Simulation summary

## CoB(110) surface [I4₁/amd], film 4.1 angstroms in thickness
r²SCAN+rVV10 results
density of states within about 0.2 eV of the Fermi level: 0.558 states/eV per atom

## Ba₂S₅O [C2]
HSE06 hybrid DFT results
formation energy: -1.1 eV/atom